First-principles data

hydrogen interstitial in low-density a-InGaZnO4 with a density of 5.53 g cm⁻³, mean over O sites coordinated by 1 Ga and 3 Zn
functional: DFT (r2SCAN)
remark: a learned potential made the glass; not checked against measurements
relative energy with respect to the average oxygen site, charge +1: 0.00 eV

gas-phase reaction Mo(CO)5 + Si(OH)2(OSiH3)2 → MoH(OSi(OH)(OSiH3)2)(CO)5, second reactant: a molecular model of a geminal silanol; surface modeled: silica
functional: PBE0-D3(BJ)//ωB97X-D3(BJ)
remark: not checked against measurements
298 K activation enthalpy for the singlet channel measured from the separated-reactant asymptote: 70.3 kJ/mol

the reaction Al(CH3)Br2* → AlBr2* + CH3* on Mo(321)
functional: RPBE//rev-vdW-DF2
remark: only an estimate, as no saddle converged; a reactant or product has no intact minimum
Ea,app (from the gas-phase reactant): -0.35 eV

Si(111), with one H on each top Si atom, etch step (*Si)GeBr3 + H2O(g) → *SiH + GeBr3(OH)(g) (H2O breaking the last Ge-Si back bond), 1.15 nm² cell
functional: r²SCAN+rVV10
change in surface-normal dipole per cell at the TS vs. the pre-reaction surface (outward positive): 0.52 e Å
partial atomic charge (Hirshfeld) of the reacting Si in the transition structure: -0.07 e
partial atomic charge (Hirshfeld) of the reacting Ge in the transition structure: 0.38 e
partial atomic charge (Hirshfeld) of the reacting O in the transition structure: -0.16 e
partial atomic charge (Hirshfeld) of the reacting H in the transition structure: 0.06 e
Δμ per cell along the outward normal (final minus initial surface, any gaseous product removed): 0.38 e Å

nickel disilicide (NiSi2) (space group Fm-3m, #225), self-supporting film (orientation (111), thickness 1.24 nm), slab of 12 atomic layers cleaved to leave Si 0.78 Å above the underlying Ni plane on each face, upper face carrying an ordered array of 8 O adatoms per nm²
functional: PBEsol on rescaled r²SCAN geometries
remark: this method missed its lab check on elements' work functions
average work function of the top and bottom surfaces: 5.47 eV

wurtzite ZnO with Ca on 25% of the cation sites, stress-free, one quasi-random Zn36Ca12O48 cell, uniform polarization reversal through the layered hexagonal structure
functional: DFT (LDA)
remark: not checked against measurements
ferroelectric switching barrier: 76.2 meV per formula unit
energy of the polarization-reversed state with respect to the starting state, for a fixed dopant arrangement: 5.2 meV per formula unit
spontaneous polarisation along c, taken as half the switched charge: 73.3 μC/cm2

silver (Ag) (space group Fm-3m, #225), (1 1 0) facet, 16.0 Å slab model cut between planes separated by 1.45 Å, atomic positions optimized in a (1×1) cell
functional: DFT (r2SCAN)
vacuum work function: 4.05 eV
experimental value: work function 4.5 eV (single crystal, (110) face)

monoclinic HfO2(-111) hydroxylated to 2.3 bridged and 2.3 terminal OH groups/nm², surface Hf atom (bonded to 5 O, and to F of the adsorbate; 2.0 Å below the adsorbate-free surface's top heavy atom) beside reacted NF3 (split into FN (on O) and 2 × F (on Hf)), adsorbed at a surface density of 0.76 × 10¹⁴ per cm²
functional: PBEsol ΔSCF on r²SCAN+rVV10 geometries
remark: its lab check passed, but had no case like this; its calibration, in a metal, may not carry over; other products may be lower; less sure for a transition metal in a compound
hafnium 4f7/2 ionisation energy referred to the adsorbate-free surface's vacuum level after calibration against a single measured line: 21.38 eV

4H-silicon carbide (space group P6_3mc, #186), iron atom occupying a silicon lattice site (FeSi), 4H polytype, charge +2, spin 1, on the hexagonal site of Si, about C3v symmetry, nucleus: C with 4 Si at 1.87 to 1.90 Å, 3.61 Å from the atom with the most spin, mean of 9 alike
functional: r²SCAN on HSE06 geometries
remark: may be spin-contaminated; in a test radical the isotropic part was over 25% off the all-electron value
carbon-13 contact hyperfine coupling: 0.66 MHz
axial component b of the carbon-13 hyperfine tensor (A∥ = a + 2b): 0.60 MHz

aluminum interstitial in hydrogenated SiCN glass, 21 at.% hydrogen, charge state +3, EF at midgap, averaged over the lowest-energy site of each cell
functional: DFT (r2SCAN)
remark: not checked against measurements; the glass is a bond-switching model; the guest binds to a flaw of the glass in some cells
E_sol (ref. bulk Al): 1.34 eV
solution energy with a gas-phase Al atom as reference: -2.24 eV

initially bare RuAl(110), after adsorbing 12.0 Cl per nm², 1.00 nm² cell
functional: r²SCAN+rVV10
remark: a rebuilt layer, which a real surface needn't reach; r2SCAN+rVV10's magnetism here may be an artefact
mean Bader charge (added Cl bonded to 1 Al and 2 Ru): -0.61 e
mean Cl-Ru bond length (added Cl bonded to 1 Al and 2 Ru): 2.485 Å
mean Cl-Al bond length (added Cl bonded to 1 Al and 2 Ru): 2.312 Å

LuPtGe (space group Pnma, #62), at the r2SCAN equilibrium geometry, lattice constants ordered b < a < c
functional: r²SCAN + Boltzmann transport with a constant relaxation time
remark: this method missed its lab check on Hall coefficients for a constant mean free path; so anisotropic that a polycrystal's value can lie far from the mean
ordinary low-field Hall coefficient RH for B ∥ a at 295 K (negative for electrons): 7.27 ×10⁻¹⁰ m³/C
ordinary Hall coefficient R0 at 295 K in a weak field parallel to b (negative for electron-like carriers): 1.51 ×10⁻¹⁰ m³/C
low-field ordinary RH (295 K, H ∥ c): 3.50 ×10⁻¹⁰ m³/C
direction-averaged ordinary low-field Hall coefficient RH at 295 K (negative for electrons): 4.09 ×10⁻¹⁰ m³/C

hydroxylated m-ZrO2(-111) with 4.5 bridging OH/nm², reaction HfCp(OMe)3 → Hf(C5H5)(OMe)2* + OMe* (with one of the surface's OH pulled off it and onto the Hf; HfCp(OMe)3 = (cyclopentadienyl)trimethoxohafnium), A = 1.33 nm² per cell
functional: HSE06-D3(BJ)//r²SCAN+rVV10
remark: r2SCAN+rVV10 missed its lab check on barriers; includes a rearrangement of the surface
transition-state energy relative to the adsorbed state: 1.22 eV

Rh(111) at a terrace loading of 1.0 Cl/nm², etch step *RhCl2 + *Cl → RhCl3(g) (the Rh is an adatom, and takes Cl from the terrace), surface area of 0.99 nm² per cell
functional: transition-state theory on rev-vdW-DF2//r²SCAN+rVV10
remark: not checked against measurements; a higher saddle may lie on the way; its electronic state is in doubt; r2SCAN+rVV10's magnetism here may be an artefact; the products lie above the transition state
base-10 logarithm of the rate constant over the barrier, in s⁻¹, at 25 °C: 6.5
base-10 logarithm of the rate constant over the barrier, in s⁻¹, at 250 °C: 9.2
base-10 logarithm of the rate constant over the barrier, in s⁻¹, at 600 °C: 10.6

Y4C5 (space group Pbam, #55), r²SCAN geometry, c < a < b setting
functional: DFT-PBEsol
specific Sharvin conductance, (001) plane: 0.395 ×10¹⁵ S/m²
specific Sharvin conductance, (100) plane: 0.294 ×10¹⁵ S/m²
specific Sharvin conductance, (010) plane: 0.318 ×10¹⁵ S/m²
specific Sharvin conductance, (110) plane: 0.316 ×10¹⁵ S/m²
specific Sharvin conductance, (101) plane: 0.391 ×10¹⁵ S/m²
specific Sharvin conductance, (011) plane: 0.399 ×10¹⁵ S/m²

gas-phase ion-pair formation e⁻ + ZnEt(NEt2) → ZnEt⁻ + NEt2⁺ (rearranged) + e⁻
functional: B2GP-PLYP-D3(BJ)//ωB97X-D3(BJ)
remark: not checked against measurements
thermodynamic threshold energy at 0 K: 7.38 eV